monoclinic RaGd2F8 (space group C2/m) by r2SCAN + spin-orbit coupling → anisotropy constant K 0.091 MJ/m³, magnetic anisotropy energy (MAE) 0.047 meV per magnetic atom
tetragonal Cs2VBr5 (space group I4mm) by r2SCAN + spin-orbit coupling → anisotropy constant K 0.21 MJ/m³, magnetic anisotropy energy (MAE) 0.41 meV per magnetic atom
orthorhombic V3Ru3Ir2 (space group Pmmm) by r2SCAN + spin-orbit coupling → anisotropy constant K 0.082 MJ/m³, magnetic anisotropy energy (MAE) 0.055 meV per magnetic atom
Zr3Mn2Ag (space group P4/mmm) by r2SCAN + spin-orbit coupling → anisotropy constant K 0.34 MJ/m³, magnetic anisotropy energy (MAE) 0.12 meV per magnetic atom, μ₀H_a 1.7 T, magnetic hardness parameter 1.31, theoretical (BH)_max 49 kJ/m³
beta-TiFeH (space group Pmma) by r2SCAN + spin-orbit coupling → anisotropy constant K 0.042 MJ/m³, magnetic anisotropy energy (MAE) 0.0077 meV per magnetic atom, μ₀H_a 0.27 T, magnetic hardness parameter 0.59, theoretical (BH)_max 30 kJ/m³
orthorhombic RbVF4 (space group Cmmm) by r2SCAN + spin-orbit coupling → anisotropy constant K 0.046 MJ/m³, magnetic anisotropy energy (MAE) 0.028 meV per magnetic atom
Fe4Ni5Pd2 (space group C2/m) by r2SCAN + spin-orbit coupling → anisotropy constant K 0.36 MJ/m³, magnetic anisotropy energy (MAE) 0.033 meV per magnetic atom, μ₀H_a 0.64 T, magnetic hardness parameter 0.47, theoretical (BH)_max 406 kJ/m³
orthorhombic MnVF5 (space group Immm) by r2SCAN + spin-orbit coupling → anisotropy constant K 0.17 MJ/m³, magnetic anisotropy energy (MAE) 0.050 meV per magnetic atom
LuRu2 (space group P63/mmc) by r2SCAN + spin-orbit coupling → anisotropy constant K 0.49 MJ/m³, magnetic anisotropy energy (MAE) 0.079 meV per magnetic atom
orthorhombic chromium(III) tantalate (CrTaO4) (space group Cmmm) by r2SCAN + spin-orbit coupling → anisotropy constant K 0.16 MJ/m³, magnetic anisotropy energy (MAE) 0.063 meV per magnetic atom
PuNi3-type ThFe3 (space group R-3m) by r2SCAN + spin-orbit coupling → anisotropy constant K 0.40 MJ/m³, magnetic anisotropy energy (MAE) 0.054 meV per magnetic atom
tetragonal TaCoAu (space group I4mm) by r2SCAN + spin-orbit coupling → anisotropy constant K 0.77 MJ/m³, magnetic anisotropy energy (MAE) 0.22 meV per magnetic atom